Calculated properties

compound  system  method  remark  result
vacant O site near the interface of the Hf0.5Zr0.5O2/SiO2 stack on the (001) face of Si  bottom Si(001)/a-SiO2 interface #4, 1.0 Å into the a-SiO2, site bonded to 2 Si  HSE  one site in one model; a metastable level; not converged with the cell's size; this method missed its lab check; includes rebonding  charge transition level above the Si VBM for +1 → +2, at the fixed geometry of the initial charge state 0.02 eV; relaxation energy after the vertical transition from charge +1 to +2 0.64 eV; configuration-coordinate difference ΔQ between the +2 and +1 charge states 10.1 amu^½ Å
N interstitial close to the Si(001)/Si4O5N2 interface  Δz = 1.5 Å into Si from interface 2, 3 Si bonded in the +1 state, 2 Si in the -1 state  HSE  one site in one model; includes a wider rearrangement of the stack; its rebonding leaves an atom further out short of a bond; the defect moves or rebonds away from this site; this method missed its lab check; includes rebonding  charge transition level above the Si VBM for 0 → +1, at the fixed geometry of the initial charge state 0.09 eV; relaxation energy after the vertical transition from charge 0 to +1 0.56 eV; configuration-coordinate difference ΔQ between the +1 and 0 charge states 9.7 amu^½ Å
H interstitial close to the Si(001)/HfSiO4 interface  0.2 Å inside a-HfSiO4, from interface 2, the lower Si(001)/a-HfSiO4 interface, bonded to 1 O in the +1 charge state and to 1 Si in the -1 state  HSE  one site in one model; this method missed its lab check; includes rebonding  charge transition level above the Si VBM for 0 → -1, at the fixed geometry of the initial charge state 1.15 eV; relaxation energy after the vertical transition from charge 0 to -1 0.44 eV; charge transition level above the Si VBM for -1 → 0, at the fixed geometry of the initial charge state 0.16 eV; relaxation energy after the vertical transition from charge -1 to 0 0.55 eV; configuration-coordinate difference ΔQ between the 0 and -1 charge states 3.3 amu^½ Å